First-principles data

| Formula | Symmetry | Case | Method | Remark | Calculated band gap [eV] |
|---|---|---|---|---|---|
| Sc<sub>2</sub>TiIn | P4/mmm | - | HSE06 hybrid DFT | - | 0.00 |
| BeSe<sub>2</sub> | C2/m | at p = 2 GPa | HSE06 hybrid DFT | doubtful | 0.00 |